First-principles data

Q: What does HSE give for LaY2TaO7 (Cmcm)?
A: The magnetic moment is 0.00 μ_B/atom.

Q: What does r²SCAN give for rhombohedral As8Si2Sm9 (R-3m, #166) (remark: 4f moments left out)?
A: The magnetic moment is 0.00 μ_B/atom.

Task: estimate the r²SCAN result for CaLa2Cu2Be4 (Cmmm).
Answer: magnetic moment 0.00 μ_B/atom

Task: estimate the GGA-PBEsol result for rhombohedral C2LaN3Zr4 (R-3m, #166).
Answer: magnetic moment 0.00 μ_B/atom

Q: What does r²SCAN give for cubic F3InZn (Pm-3m, #221)?
A: The magnetic moment is 0.00 μ_B/atom.

Q: What does r²SCAN give for monoclinic O6RaSr2 (C2/m, #12)?
A: The magnetic moment is 0.00 μ_B/atom.

Task: estimate the HSE result for rhombohedral InO3Sc (R-3, #148).
Answer: magnetic moment 0.00 μ_B/atom

Q: What does r²SCAN give for Pd3Hg (P63/mmc)?
A: The magnetic moment is 0.00 μ_B/atom.

Q: What does HSE give for hexagonal ordered GeSe0.5S0.5 (P-6, #174)?
A: The magnetic moment is 0.00 μ_B/atom.

Task: estimate the r²SCAN result for CdGaAlGeP4 (I-4).
Answer: magnetic moment 0.00 μ_B/atom

Task: estimate the r²SCAN result for cubic Al3Ru4Ta (Im-3m, #229).
Answer: magnetic moment 0.00 μ_B/atom

Q: What does r²SCAN give for μ-Ni6Ta7?
A: The magnetic moment is 0.00 μ_B/atom.

Q: What does r²SCAN give for monoclinic N4TaZr2 (C2/m, #12)?
A: The magnetic moment is 0.00 μ_B/atom.

Q: What does r²SCAN give for rhombohedral C4NTa5 (R-3m, #166)?
A: The magnetic moment is 0.00 μ_B/atom.

Q: What does r²SCAN give for monoclinic LaO3Si (P21/c, #14)?
A: The magnetic moment is 0.00 μ_B/atom.

Task: estimate the HSE result for tetragonal Ag2O2Zn (P41212, #92).
Answer: magnetic moment 0.00 μ_B/atom